DFT results

Task: estimate the DFT (PBEsol) result for BiLu5Se4 [Immm].
Answer: density of electronic states g(E) within roughly 0.2 eV on either side of the Fermi level 0.422 states/eV per atom, Hill-averaged shear modulus GH 32.18 GPa, isotropic Young's modulus in the Voigt–Reuss–Hill (VRH) scheme 85.54 GPa, isotropic Poisson ratio (VRH) 0.329, longitudinal acoustic velocity (polycrystalline average) 3.527 km s⁻¹ and transverse acoustic velocity vT in polycrystalline form 1.780 km s⁻¹

Q: What does DFT (PBEsol) give for ZrTe [P-6m2]?
A: The ΔHf is -0.99 eV per atom.

Task: estimate the OFR2 result for SiTa2 [I4/mcm] (ε_[100] = +1.6%, uniaxial).
Answer: density of electronic states g(E) within roughly 0.2 eV on either side of the Fermi level 0.542 states/eV per atom

Task: estimate the DFT (PBEsol) result for Al6AsSb5 [Cm].
Answer: volume per atom 28.2 A^3/atom